## Sm$_3$AlO$_6$ in R$\bar{3}$
HSE06 results
remark: 4f levels left out
calculated band gap: 5.76 eV

## herzenbergite (tin monosulfide)
r2SCAN results
density: 4.90 g/cm³
energy above competing phases: -79 meV/atom
cohesive energy: 3.60 eV/atom
experiment: density = 5.08 g/cm³ (orthorhombic), cohesive energy = 682 kJ/mol (heats of formation)